formula & symmetry & case & theory & result \\
\hline
BaGa3Ir & No. 74 & iridium-193 Mössbauer spectra & r²SCAN & isomer shift against Ir metal (Ir) -0.04 mm/s \\
Co2FeIr & No. 123 & iridium-193 Mössbauer spectra & r²SCAN & isomer shift against Ir metal (Ir) 0.52 mm/s \\
Sc2Ir6P & Fm-3m & 193Ir Mössbauer spectrum & r²SCAN & isomer shift against Ir metal (Ir) 0.00 mm/s \\
NiRh6Ir & C2/m & 193Ir Mössbauer spectrum & r²SCAN & isomer shift against Ir metal (Ir) 0.79 mm/s \\
IrRu4Zr5 & No. 123 & iridium-193 Mössbauer spectra & r²SCAN & isomer shift against Ir metal (Ir) 1.65 mm/s \\
IrRu3 & No. 25 & iridium-193 Mössbauer spectra & r²SCAN & isomer shift against Ir metal (Ir) 0.95 mm/s \\
IrPt4 & No. 166 & iridium-193 Mössbauer spectra & r²SCAN & isomer shift against Ir metal (Ir) -0.33 mm/s \\
CoIrLa2 & No. 38 & iridium-193 Mössbauer spectra & r²SCAN & isomer shift against Ir metal (Ir) 2.31 mm/s \\
BaInIrMg2 & No. 123 & iridium-193 Mössbauer spectra & r²SCAN & isomer shift against Ir metal (Ir) 0.27 mm/s \\
AcAsIrO & No. 129 & iridium-193 Mössbauer spectra & r²SCAN & isomer shift against Ir metal (Ir) -0.92 mm/s \\
Ca2IrAu3Ga4 & P-4m2 & 193Ir Mössbauer spectrum & r²SCAN & isomer shift against Ir metal (Ir) -0.56 mm/s \\
Ge4Ir4Sr3 & No. 217 & iridium-193 Mössbauer spectra & r²SCAN & isomer shift against Ir metal (Ir) -0.30 mm/s \\
Co2IrNiSc4 & No. 166 & iridium-193 Mössbauer spectra & r²SCAN & isomer shift against Ir metal (Ir) 2.10 mm/s \\
AsIrLaO & No. 129 & iridium-193 Mössbauer spectra & r²SCAN & isomer shift against Ir metal (Ir) -0.86 mm/s \\
IrNiSc3 & No. 59 & iridium-193 Mössbauer spectra & r²SCAN & isomer shift against Ir metal (Ir) 2.21 mm/s \\
IrMnNbRu & No. 216 & iridium-193 Mössbauer spectra & r²SCAN & isomer shift against Ir metal (Ir) 0.88 mm/s; quadrupole splitting (Ir) 0.00 mm/s \\
Ba2InIr2 & No. 15 & iridium-193 Mössbauer spectra & r²SCAN & isomer shift against Ir metal (Ir) 1.51 mm/s \\
Ba2GaIr2 & No. 15 & iridium-193 Mössbauer spectra & r²SCAN & isomer shift against Ir metal (Ir) 1.41 mm/s \\
Co3IrNb2 & No. 194 & iridium-193 Mössbauer spectra & r²SCAN & isomer shift against Ir metal (Ir) 1.84 mm/s \\
Ca2InIrN & No. 123 & iridium-193 Mössbauer spectra & r²SCAN & isomer shift against Ir metal (Ir) 0.95 mm/s \\
Ba2Ir & C2/m & 193Ir Mössbauer spectrum & r²SCAN+rVV10 & isomer shift against Ir metal (Ir) 2.46 mm/s \\
GaIrMnNi & No. 119 & iridium-193 Mössbauer spectra & r²SCAN & isomer shift against Ir metal (Ir) 0.16 mm/s \\
V2IrN & R3m & 193Ir Mössbauer spectrum & r²SCAN & isomer shift against Ir metal (Ir) 0.56 mm/s \\
AuIrZn2 & No. 139 & iridium-193 Mössbauer spectra & r²SCAN & isomer shift against Ir metal (Ir) -1.01 mm/s \\
MgTiIrCu & F-43m & 193Ir Mössbauer spectrum & r²SCAN & isomer shift against Ir metal (Ir) 1.87 mm/s; quadrupole splitting (Ir) 0.00 mm/s \\
IrSbZr & No. 216 & iridium-193 Mössbauer spectra & r²SCAN & isomer shift against Ir metal (Ir) 0.32 mm/s; quadrupole splitting (Ir) 0.00 mm/s \\
IrPdS4V & No. 74 & iridium-193 Mössbauer spectra & r²SCAN & isomer shift against Ir metal (Ir) -0.60 mm/s \\
F6Fr2IrNa & No. 225 & iridium-193 Mössbauer spectra & r²SCAN & isomer shift against Ir metal (Ir) -3.13 mm/s; quadrupole splitting (Ir) 0.00 mm/s \\
Ir2MgRhY3Zn2 & No. 38 & iridium-193 Mössbauer spectra & r²SCAN & isomer shift against Ir metal (Ir) 2.17 mm/s \\
BaGa3Ir2 & No. 63 & iridium-193 Mössbauer spectra & r²SCAN & isomer shift against Ir metal (Ir) -0.31 mm/s \\
IrSrZn3 & No. 12 & iridium-193 Mössbauer spectra & r²SCAN & isomer shift against Ir metal (Ir) 0.36 mm/s \\
BaGe6Ir4 & No. 121 & iridium-193 Mössbauer spectra & r²SCAN & isomer shift against Ir metal (Ir) -0.38 mm/s \\